clean Al(111) + 3.6 Cl/nm², recoil ejection of AlCl from the surface, kick along the outward normal to the group fragment of 1 Al and 1 Cl as a whole, which has 2 Al-Al and 2 Al-Cl bonds to the surface and whose Al lies 1.65 Å below the highest atom, 0.83 nm² cell at 0 K, one trajectory after a recoil of 2.249 eV, the departing fragment being the kicked atoms with any ligands that hung on them, less any that have broken away | r2SCAN molecular dynamics | restoring force acting on the outgoing fragment, t = 21.87 fs 1.57 eV/Å | restoring force acting on the outgoing fragment, t = 44.15 fs 2.07 eV/Å | restoring force acting on the outgoing fragment, t = 102.58 fs 0.18 eV/Å | restoring force acting on the outgoing fragment, t = 231.14 fs -0.72 eV/Å
fluorinated wurtzite ZnO(0001), with 5.6 bridging F per nm², recoil ejection of Zn from the surface, kick along the outward normal to the Zn atom, which has 3 Zn-O and 2 Zn-F bonds to the surface and lies 1.10 Å below the highest atom, 1.08 nm² cell at 0 K, one trajectory after a recoil of 5.727 eV, the departing fragment being the kicked atoms with any ligands that hung on them, less any that have broken away | r2SCAN molecular dynamics | restoring force acting on the outgoing fragment, t = 14.23 fs 2.69 eV/Å | restoring force acting on the outgoing fragment, t = 26.84 fs 3.29 eV/Å | restoring force acting on the outgoing fragment, t = 44.58 fs 2.92 eV/Å | restoring force acting on the outgoing fragment, t = 71.58 fs 1.51 eV/Å | restoring force acting on the outgoing fragment, t = 119.58 fs -0.07 eV/Å | restoring force acting on the outgoing fragment, t = 173.58 fs -0.38 eV/Å
fluorinated (-111) facet of m-HfO2 carrying 18.3 F per nm², recoil ejection of HfF from the surface, HfF launched outward along the surface normal with 12.42 eV, all its atoms at one velocity, 4 Hf-O and 4 Hf-F surface bonds, Hf 2.02 Å below the highest atom, 1.31 nm² cell at 0 K, single run, the outgoing fragment being the kicked atoms with any ligands still hanging on, minus any that broke away | r2SCAN molecular dynamics (remark: may be off, as the trajectory didn't conserve energy well) | restoring force acting on the outgoing fragment, t = 15.71 fs 3.22 eV/Å | restoring force acting on the outgoing fragment, t = 32.27 fs 2.42 eV/Å | restoring force acting on the outgoing fragment, t = 47.99 fs 2.44 eV/Å | restoring force acting on the outgoing fragment, t = 67.23 fs 3.09 eV/Å | restoring force acting on the outgoing fragment, t = 85.19 fs 4.52 eV/Å | restoring force acting on the outgoing fragment, t = 109.19 fs 2.06 eV/Å
β-phase Si3N4(0001), clean and reconstructed, recoil ejection of Si from the surface, kick along the outward normal to the Si atom, which has 3 Si-N bonds to the surface and lies 0.66 Å below the highest atom, 1.50 nm² cell at 0 K, one trajectory after a recoil of 17.81 eV, the departing fragment being the kicked atoms with any ligands that hung on them, less any that have broken away | r2SCAN molecular dynamics | restoring force acting on the outgoing fragment, t = 44.06 fs 3.82 eV/Å | restoring force acting on the outgoing fragment, t = 58.09 fs 5.72 eV/Å | restoring force acting on the outgoing fragment, t = 76.22 fs 3.77 eV/Å | restoring force acting on the outgoing fragment, t = 87.84 fs 4.13 eV/Å